otherwise H-covered Ge(001)-2×1, band of the antisymmetric Ge-H stretch of GeH3 bonded to Ge (2 modes per cell) at the reacting site before the step GeH3* → GeH* + H2(g) (at the two atoms of one dimer (Ge-GeH3 and Ge-H)), 2.6 nm² cell / rev-vdW-DF2 / harmonic vibrational frequency (intensity-weighted average) 2065 cm⁻¹
a shorted capacitor of polar (Pca21) Hf0.5Zr0.5O2 (001) between Mo(110) electrodes, 4 cation planes thick, ordered alloy, bcc Mo strained to fit the film, abrupt single-domain model, polarization counted from cubic fluorite, at the interface that the polarization points toward / r2SCAN+rVV10 (remark: not checked against measurements; the film reconstructed here) / N_contacts/A for Zr(film)–Mo(electrode) 13.9 per nm² / d_min(Zr_film–Mo_electrode) 2.80 angstrom / average contact length d_avg from zirconium in the film to molybdenum in the electrode 3.18 angstrom
zinc-blende cadmium sulfide, Ga dopant on a Cd site / DFT-HSE06 (remark: a further charge may be stable; this method missed its lab check) / max. stable charge state q 1 e / lowest stable defect charge state 0.00 e
wurtzite AlN with 33.3% Gd on the cation sublattice, (0001) film, -3% biaxial strain, Al32Gd16N48 SQS cell, homogeneous polarization switching via the h-BN-like structure / r2SCAN+rVV10 / P_s = ΔP/2 along the c axis 124.4 μC/cm2 / average anion displacement relative to the cations 1.327 angstrom / path-averaged Z* per anion -2.88 e
clean W(110), reaction MoCl5 → MoCl4* + Cl* at a full inhibitor layer of hexafluoroacetylacetone (enol) (bound by Hhfac → C5HO2F6* + ½ H2; 2.0 per nm²), less one molecule per cell,, slab cell with a surface area of 1.48 nm² / optB88-vdW//r2SCAN+rVV10 (remark: not checked against measurements; from a constrained structure, not a true saddle) / transition-state energy relative to the separated reactants -5.57 eV / TS energy on the inhibited surface relative to that on the uninhibited surface, each at its best site 0.42 eV
gas-phase dissociative ionization e⁻ + GaH(OEt) → GaH + OEt⁺ (rearranged) + 2 e⁻ / CCSD(T)//ωB97X-D3(BJ) (remark: not checked against measurements) / 0 K thermochemical threshold energy 8.67 eV
Mo(321) with adsorbed MoOBr3 / RPBE//rev-vdW-DF2 (remark: the same calculation in rev-vdW-DF2 missed its lab check; some starts fell apart, so it may be short-lived) / adsorption energy E_ads (negative = bound) -4.70 eV / formation energy taking Mo(s), HBr(g), H2O(g) and H2(g) as the reference states -5.62 eV
interstitial H in a stack of orthorhombic Hf0.5Zr0.5O2 between TiN(111) electrodes, separation of 1.8 Å from the electrode's top atomic plane facing interface 2, areal concentration 6.3×10¹³ cm⁻² / DFT-PBEsol (remark: one site in one model) / defect-to-electrode electron transfer (Bader charge analysis) -0.17 / Q_Bader(H) -0.62 e
aluminum diboride (AlB2) (P6/mmm) / DFT-r2SCAN / unit cell dimension a 2.9937 angstrom / cell parameter along the c axis 3.2691 angstrom [experiment: a = 3.01, c = 3.26 Å (AlB2 type)]
gas-phase reaction BMe2(NHiPr) → BMe2(NH2) + propene / ωB97M-V//PBE0-D3(BJ) (remark: not checked against measurements) / ΔH_298K for the reaction 69.5 kJ/mol / reaction Gibbs free energy at 298 K and 1 bar 19 kJ/mol / reaction Gibbs free energy at 500 K and 1 bar -17 kJ/mol / reaction Gibbs free energy at 700 K and 1 bar -53 kJ/mol
gas-phase abstraction pathway from ZrCl4 + SiH3 to ZrCl3 + SiH3Cl / transition-state theory with Eckart tunneling on ωB97M-V//ωB97X-D3(BJ) (remark: not checked against measurements) / decadic logarithm of the reaction rate constant in cm³ per molecule per second at 100 °C in the high-pressure limit -14.7 / decadic logarithm of the reaction rate constant in cm³ per molecule per second at 200 °C in the high-pressure limit -14.3 / decadic logarithm of the reaction rate constant in cm³ per molecule per second at 300 °C in the high-pressure limit -13.9 / decadic logarithm of the reaction rate constant in cm³ per molecule per second at 400 °C in the high-pressure limit -13.6
HfO2 (amorphous) between the (110) faces of two tungsten electrodes, mean line of the regular O atoms 3 to 5.5 Å from the metal in the amorphous HfO2 in a stack / LAK ΔSCF on r2SCAN geometries (remark: one small model of the interface; the stack has a lower, rebuilt form; the oxide's binding energies are probably too high) / binding energy of the oxygen 1s core level from the Fermi energy, calibrated using one experimental line 530.71 eV
AsGeSe (Pnna), Br dopant on a Se site / DD-RSH-CAM (remark: this method missed its lab check) / (+/−) transition level above the valence band 1.68 eV / (+/−) transition level below the conduction band 0.80 eV
fluorite-type cobalt disilicide (Fm-3m), Co vacancy / DFT-PBEsol (remark: not checked against measurements) / formation energy relative to the unstrained crystal at -1.5% hydrostatic volume strain -86 meV / formation energy relative to the unstrained crystal at +1.5% hydrostatic volume strain 72 meV / formation energy shift under -2% in-plane biaxial strain on (001) -79 meV / formation energy shift under +2% in-plane biaxial strain on (001) 76 meV / change in defect formation energy at -1% strain under uniaxial stress along [100] -12 meV / change in defect formation energy at +1% strain under uniaxial stress along [100] 13 meV
a-Ga2O3, Ga atom (bonded to 4 O; 2.25 Å from the defect) at interstitial H (charge -1; as H on metal; nearest metals Ga at 1.5 Å, Ga at 2.3 Å, Ga at 3.0 Å, Ga at 3.4 Å and Ga at 3.5 Å) / DFT-r2SCAN (remark: such values missed their lab check; a learned potential made the glass; usually not the lowest form at this charge; includes a lasting rearrangement of the glass) / NQCC C_Q for Ga-71 17.1 MHz / quadrupolar asymmetry 0.10
amorphous In-Ga-Zn oxide (In:Ga:Zn = 1:2:1), In atom (bonded to 4 O and 1 H; to 5 O without the defect; 1.93 Å from the defect) at an O vacancy holding one H (charge +1; as H on metal; the missing O was bonded to 1 In, 1 Ga and 1 Zn; nearest metals Ga at 1.8 Å, In at 2.1 Å, Zn at 2.5 Å, Ga at 2.8 Å and Zn at 3.4 Å) / DFT-r2SCAN (remark: not checked against measurements; a learned potential made the glass; without the cell's charged background, about 0.2 eV higher per unit of positive charge; with the core hole its sign may differ) / In 1s BE shift (initial state only) vs. mean In BE of the defect-free film 0.33 eV / initial-state In 1s core-level binding energy shift relative to the same atom in the defect-free structure 0.36 eV
a-HfO2 with a surface OH coverage of 6.7 per nm², reaction O-H* + HfCp(OMe)3 → O-Hf(C5H5)(OMe)2* + MeOH (HfCp(OMe)3 = (cyclopentadienyl)trimethoxohafnium), surface cell area 1.19 nm², p = 10 Pa / transition-state theory on HSE06-D3(BJ)//r2SCAN+rVV10 (remark: r2SCAN+rVV10 missed its lab check on sticking probabilities; includes a surface proton's move; one patch of a glass that a learned potential made) / log10 of the net turnover frequency in s⁻¹ at 150 °C, neglecting competing reactions 3.8 / log10 of the net turnover frequency in s⁻¹ at 250 °C, neglecting competing reactions 4.1 / log10 of the net turnover frequency in s⁻¹ at 350 °C, neglecting competing reactions 4.1 / log10 of the net turnover frequency in s⁻¹ at 450 °C, neglecting competing reactions 4.0
amorphous multicomponent oxide with In, Ga and Zn cations in a mole ratio of 1:3:2, O atom (bonded to 1 In and 2 Ga; 2.45 Å from the defect) at an O vacancy holding two H (charge +2; as one H on metal and a hydroxyl; the missing O was bonded to 2 In and 1 Ga; nearest metals Ga at 1.9 Å, In at 2.1 Å, In at 2.2 Å, Ga at 3.2 Å and Ga at 3.2 Å) / LAK on r2SCAN geometries (remark: such values missed their lab check; a learned potential made the glass) / ¹⁷O quadrupole coupling constant (C_Q) 5.37 MHz
monoclinic (P21/c) ZrO2 with Y on 6.25% of the cation sites and compensating vacancies on 1.56% of the O sites, with the dopants filling adjacent cation planes in turn, normal to the polar phase's c axis, stress-free, Zr30Y2O63 cell / HSE06 on r2SCAN+rVV10 geometries (remark: not checked against measurements) / energy of the highest filled state with respect to the polar Pca2_1 phase's, with the anions as the alignment reference -0.02 eV / conduction-band-minimum shift from the polar Pca21 phase's value, anion-aligned -0.04 eV
α-cristobalite SiO2(101) with 4.9 single silanols per nm², C atom (bonded to H, 2 C and Y; one of 15 alike) of intact adsorbed YCp3, coverage 0.61 per nm² / PBEsol ΔSCF on r2SCAN+rVV10 geometries (remark: not checked against measurements) / core-level C 1s binding-energy shift (relative to C bonded to H, 2 C and Y in gaseous YCp3) -0.54 eV
otherwise H-covered GaN(0001), reaction CH3* + H* → CH4(g) (recombinative desorption) at two neighbouring top atoms (In-CH3 and Ga-H), H on three top atoms in four, 1.05 nm² cell / transition-state theory on r2SCAN+rVV10 (remark: this method missed its lab check on barriers) / log10(k/s⁻¹) at 700 °C -0.3 / log10(k/s⁻¹) at 900 °C 1.9 / log10(k/s⁻¹) at 1100 °C 3.5
gaseous MoH2F, name: fluorodihydridomolybdenum / binary-encounter-Bethe (BEB) theory on Hartree-Fock orbitals with an ωB97M-V threshold (remark: not checked against measurements; Hartree-Fock's electronic state may differ from DFT's) / maximum total electron-impact ionization cross section 6.52 Å² / electron energy at the peak of the ionisation cross section 82 eV
Ru at the Σ5 (310)[001] symmetric tilt grain boundary in fcc Rh, sitting substitutionally on Rh positions, solute excess counted as 1.09 solute atoms per nm² / r2SCAN + Landauer transport (remark: this method missed its lab check on pure metals' clean boundaries; may not be converged) / excess specific resistance relative to the clean boundary 0.009 fΩ m² / areal resistance 0.534 fΩ m² / mean electron reflection probability 55.8 % / Landauer conductance divided by cross-sectional area 1.045 ×10¹⁵ S/m²
polar orthorhombic (Pca21) Hf0.5Zr0.5O2 with Si on 6.25% of the cation sites and uncompensated vacancies on 3.12% of the O sites, stress-free, one quasi-random Hf15Zr15Si2O62 cell, single domain, axis 1 the long one and 3 along the polarization as counted from fluorite / DFT-HSE06 (remark: not checked against measurements; the polar phase is strongly distorted; functionals disagree widely) / piezoelectric tensor component e33 -2.04 C m⁻²